Calculated properties

crystal	symmetry	method	result
AcGeMoO6	P312, trigonal	r2SCAN+U	dNN(Ge–O) 1.89 angstrom; dNN(Mo–O) 1.97 angstrom; dNN(Ac–O) 2.56 angstrom
ordered Ba1.5Ca0.5Si	Ibam, orthorhombic	GW (G₀W₀@HSE06)	calculated band gap 0.46 eV
TlInP2Se6	P-1, triclinic	r2SCAN+rVV10 shifted to the HSE06 gap	calculated excess of the optical onset over the energy gap 0.27 eV; E_onset (direct absorption, α = 10/μm) 2.75 eV; direct-transition absorption coefficient α(589 nm) 0.00 per μm; ideal solar cell efficiency η (thickness L = 0.5 μm, direct absorption) 12.2 %
CuMg2Se3	P63/mcm	r²SCAN	imaginary part of the dielectric constant due to interband transitions at 3 eV 0.67; imaginary part of the dielectric constant due to interband transitions at 5 eV 6.8
Ag3PuCl8	C2/m	r2SCAN+rVV10	modulus of the Ag atomic spin moment with SO coupling 0.15 μ_B; modulus of the Pu atomic spin moment with SO coupling 3.69 μ_B; net μ_spin (SOC) 2.86 μB per formula unit
Pd5AlI2	I4/mmm, tetragonal	r2SCAN+rVV10	zz component of the Al electric-field-gradient tensor in its principal axis system -0.54 ×10²¹ V/m²; EFG asymmetry parameter η at the Al site 0.00; Al quadrupolar coupling constant CQ (absolute value) 1.91 MHz; maximum aluminum nuclear quadrupole resonance (NQR) frequency 0.572 MHz; zz component of the I electric-field-gradient tensor in its principal axis system 21.9 ×10²¹ V/m²; EFG asymmetry parameter η at the I site 0.00
LaCe(AsO4)2	I-4m2	r2SCAN+U shifted to the HSE06 gap	E_onset (direct absorption, α = 1/μm) 4.98 eV; calculated excess of the optical onset over the energy gap 1.33 eV; E_onset (direct absorption, α = 10/μm) 7.36 eV; direct-transition absorption coefficient α(589 nm) 0.00 per μm; ideal solar cell efficiency η (thickness L = 0.5 μm, direct absorption) 0.0 %
Ba4P2O	I4/mmm, tetragonal	r2SCAN+rVV10 shifted to the HSE06 gap	ordinary refractive index at 589 nm 3.04; c-axis refractive index at 589 nm 3.14
AcPaPt2Ge2	P-3m1, trigonal	r²SCAN	ε′(633 nm) 4.4; imaginary relative permittivity (2nk) at 633 nm 21
C9H13NOS2	P2_1/m, monoclinic	r2SCAN+rVV10	average QTAIM atomic volume of C 8.0 Å^3; average QTAIM atomic volume of H 6.4 Å^3; average QTAIM atomic volume of O 17.6 Å^3; average QTAIM atomic volume of N 10.7 Å^3; average QTAIM atomic volume of S 28.4 Å^3
PdAs2O6	P-31m	r²SCAN	ab-plane effective electron mass 2.9 m_e; electron mass parallel to the c-axis 3.5 m_e
Zr3Rh5	Cmmm, orthorhombic	r²SCAN	imaginary part of the dielectric constant due to interband transitions at 0.5 eV 65; imaginary part of the dielectric constant due to interband transitions at 0.75 eV 44; imaginary part of the dielectric constant due to interband transitions at 1 eV 40; imaginary part of the dielectric constant due to interband transitions at 1.25 eV 33; imaginary part of the dielectric constant due to interband transitions at 1.5 eV 29; imaginary part of the dielectric constant due to interband transitions at 2 eV 23